DFT results

Within MS-B86bl, PdNi12Ag3 (P4/mmm) is found to have a DOS near EF (about ±0.4 eV) of 1.097 states/eV per atom, a DOS spin polarization near EF of -67.04 % and a largest single-site spin moment (m_max) of 0.799 Bohr magnetons.